1. CoFeB2 [Imm2, orthorhombic]: HISS (remark: doubtful: a missing or small moment may come from starting with too little spin, or none) average DOS within approximately ±0.2 eV of the Fermi level 0.131 states/eV per atom
2. Zr2ScAg [Pmm2, orthorhombic], same cell size and shape as MgScZr2: r2SCAN meta-GGA average DOS within approximately ±0.2 eV of the Fermi level 1.303 states/eV per atom, mean carrier speed at the Fermi energy 2.218 10⁵ m/s, direction-averaged ωp 3.320 eV, direction-averaged ρλ 13.04 10⁻¹⁶ Ω m²
3. Al3Cu2Ta [P4/mmm, tetragonal]: r2SCAN meta-GGA average DOS within approximately ±0.2 eV of the Fermi level 0.347 states/eV per atom, direction-averaged ωp 5.016 eV, intraband plasma frequency ωp (E ∥ ab) 5.231 eV, Drude ħω_p (c-axis component) 4.555 eV, direction-averaged ρλ 13.29 10⁻¹⁶ Ω m², in-plane ρλ product 12.32 10⁻¹⁶ Ω m²
4. Ru2GeAl [P4/mmm, tetragonal], same cell size and shape as Ru2GeSn: r2SCAN+rVV10 average DOS within approximately ±0.2 eV of the Fermi level 0.558 states/eV per atom, mean carrier speed at the Fermi energy 4.413 10⁵ m/s
5. Au5Mn [Cmmm, orthorhombic], same cell size and shape as MnPd5: HSE06 hybrid DFT average DOS within approximately ±0.2 eV of the Fermi level 0.265 states/eV per atom, spin polarization ratio near the Fermi energy -10.13 %, maximum site-projected spin moment 4.442 Bohr magnetons
6. Pd2YMg [Fm-3m, cubic]: SCAN+rVV10 average DOS within approximately ±0.2 eV of the Fermi level 0.511 states/eV per atom, mean carrier speed at the Fermi energy 7.167 10⁵ m/s
7. Ni2YSi2 [I4/mmm, tetragonal]: GGA-PBEsol average DOS within approximately ±0.2 eV of the Fermi level 0.619 states/eV per atom
8. NbSi3C4 [R3m, rhombohedral]: r2SCAN meta-GGA average DOS within approximately ±0.2 eV of the Fermi level 0.348 states/eV per atom
9. SnV [P2_13, cubic]: vdW-DF3-opt2 average DOS within approximately ±0.2 eV of the Fermi level 0.732 states/eV per atom, energy difference ΔE with respect to the P6/mmm phase 144.7 meV per atom
10. SrCaPtAu [F-43m]: r2SCAN meta-GGA average DOS within approximately ±0.2 eV of the Fermi level 0.485 states/eV per atom, mean carrier speed at the Fermi energy 6.877 10⁵ m/s, direction-averaged ωp 5.555 eV, direction-averaged ρλ 13.08 10⁻¹⁶ Ω m²
11. Hf3BC3 [P4/mmm, tetragonal]: GGA-PBEsol average DOS within approximately ±0.2 eV of the Fermi level 0.186 states/eV per atom
12. CoIrMoW [Pmmm, orthorhombic], +2.4% equibiaxial strain in (001): GGA-PBEsol average DOS within approximately ±0.2 eV of the Fermi level 0.553 states/eV per atom, mean carrier speed at the Fermi energy 5.652 10⁵ m/s, total energy per atom referenced to zero strain 25.87 meV per atom, mean in-plane stress σ∥ (positive = tensile) 12.16 GPa
13. In4Rh3 [Cmmm, orthorhombic]: r2SCAN meta-GGA average DOS within approximately ±0.2 eV of the Fermi level 0.442 states/eV per atom
14. PtTe2 [P-3m1]: HISS average DOS within approximately ±0.2 eV of the Fermi level 0.283 states/eV per atom, mean carrier speed at the Fermi energy 4.848 10⁵ m/s
15. Y2SiSe [P4/mmm, tetragonal]: r2SCAN+SOC average DOS within approximately ±0.2 eV of the Fermi level 0.180 states/eV per atom, mean carrier speed at the Fermi energy 5.666 10⁵ m/s
16. VTiSi [P4/nmm, tetragonal], +1% [100] uniaxial strain: r2SCAN meta-GGA average DOS within approximately ±0.2 eV of the Fermi level 0.505 states/eV per atom, total energy per atom referenced to zero strain -0.229 meV per atom, uniaxial stress (tension positive) -0.436 GPa
17. RhTi2C [P6_3/mmc, hexagonal], same cell size and shape as V2RhC: GGA-PBEsol average DOS within approximately ±0.2 eV of the Fermi level 0.456 states/eV per atom
18. Al3Si [Pm-3m, cubic], same cell size and shape as Al3Ge: WC (remark: doubtful) average DOS within approximately ±0.2 eV of the Fermi level 0.455 states/eV per atom, mean carrier speed at the Fermi energy 9.907 10⁵ m/s
19. thallous selenide (Tl2Se) [P-3m1, trigonal]: DFT-LDA average DOS within approximately ±0.2 eV of the Fermi level 0.075 states/eV per atom
20. RuMoNb2 [P4/mmm, tetragonal]: HSEsol average DOS within approximately ±0.2 eV of the Fermi level 0.265 states/eV per atom, mean carrier speed at the Fermi energy 8.222 10⁵ m/s
21. Cu2Te2Se [C2/m, monoclinic], same cell size and shape as Ag2Te2Se: SCAN+rVV10 (remark: doubtful: the cell isn't fully relaxed) average DOS within approximately ±0.2 eV of the Fermi level 0.684 states/eV per atom
22. NbSTe [P3m1], on the lattice of VSTe: N12 average DOS within approximately ±0.2 eV of the Fermi level 0.807 states/eV per atom
23. AuNi4Sc [F-43m, cubic]: WC average DOS within approximately ±0.2 eV of the Fermi level 1.069 states/eV per atom
24. Hf4AlN4 [I4/m, tetragonal], at 16 gigapascals: DFT-LDA average DOS within approximately ±0.2 eV of the Fermi level 0.391 states/eV per atom